Formula & Case & Theory & Remark & Result \\
\hline
2D NbOBr2 (monolayer, NbOI2 prototype) & relaxed from a polar initial structure & r2SCAN & not checked against measurements & calculated energy gap 1.1 eV \\
Hf0.5Zr0.5O2 in the monoclinic P21/c structure, Ca content 3.12% of cation sites, oxygen-vacancy content 1.56% compensating and 1.56% uncompensated, per oxygen site & fully relaxed Zr16Hf15CaO62 supercell, one special quasi-random structure & HSE06 on r2SCAN+rVV10 geometries & not checked against measurements & calculated energy gap (counting any defect levels) 2.4 eV \\
polar orthorhombic Hf0.5Zr0.5O2 (space group 29) with cation-site Ca at 3.12% and compensating O vacancies on 1.56% of the O sublattice & (111) film biaxially strained by -1%, one Zr16Hf15CaO63 SQS, P reversal in 32 f.u., lowest path found, path unconstrained & HSE06 on r2SCAN+rVV10 geometries & - & calculated energy gap (at the transition state) 5.2 eV \\
polar orthorhombic (Pca21) Hf0.5Zr0.5O2 with Sc on 12.5% of the cation sites and Nb on 12.5% of the cation sites & zero stress, single Hf12Zr12Sc4Nb4O64 SQS, lowest-energy unconstrained switching path found, 32 f.u. reversed & HSE06 on r2SCAN+rVV10 geometries & - & calculated energy gap (at the transition state) 4.7 eV \\
Hf0.5Zr0.5O2 in space group Pca2₁ (No. 29) & (001) thin film, in-plane biaxial strain -2%, one Hf16Zr16O64 quasirandom supercell, homogeneous ferroelectric switching along the polar/spacer layer-exchange path & HSE06 on r2SCAN+rVV10 geometries & - & calculated energy gap (at the transition state) 6.0 eV \\
180° domain wall on the (100) plane of Pca2_1 ZrO2 & with the tetragonal pattern kept and the polar layers in register & r2SCAN+rVV10 & not checked against measurements & calculated energy gap (of a single domain, on the supercell's k-mesh) 4.4 eV; calculated energy gap (with the walls, on the supercell's k-mesh) 4.3 eV; VBM shift relative to a single domain 0.01 eV; conduction band minimum relative to that of a single domain -0.05 eV \\
planar-constrained hexagonal h-ZnO with 25% of the cations replaced by Sr & fully relaxed Zn36Sr12O48 supercell, one special quasi-random structure & r2SCAN & the same calculation in HSE06 missed its lab check & calculated energy gap (counting any defect levels) 1.8 eV \\
Se-doped wurtzite ZnO (8.33% anion substitution) & no applied stress or strain, modeled with a Zn48O44Se4 cell & r2SCAN & the same calculation in HSE06 missed its lab check & calculated energy gap (counting any defect levels) 1.2 eV \\